First-principles data

[vdW-DF-cx] Ge₃Si [#115], -3% biaxial strain in the (001) plane: elastic strain energy = 17.82 meV atom⁻¹, direction-averaged in-plane stress σip (positive for tension) = -4.378 GPa
[PET-MAD-S 1.6 (machine-learned potential)] rock salt PbS, +1.5% biaxial strain in the (111) plane: elastic strain energy = 2.681 meV atom⁻¹, direction-averaged in-plane stress σip (positive for tension) = 1.056 GPa
[PBEsol] alpha-AlLiO₂ [#166], -4.5% uniaxial strain along [0001], other dimensions held: elastic strain energy = 14.05 meV atom⁻¹, σ (uniaxial, tension positive) = -12.70 GPa
[PBEsol] hexagonal close-packed Li, +3% uniaxial strain along [0001] (remark: doubtful: the k-mesh, or the interpolation on it, may be too coarse): elastic strain energy = 1.787 meV atom⁻¹, σ (uniaxial, tension positive) = 1.039 GPa